DFT results

PBEsol on r2SCAN geometries gives interstitial Na at the intrinsic stacking fault on (111) in ZnS (F$\bar{4}$3m) (q = +1) (remark: not checked against measurements) a minimum segregation energy over sites in the planar fault, for the side of the polar fault on which the defect has the lower energy, negative if bound to the fault of -0.420 eV.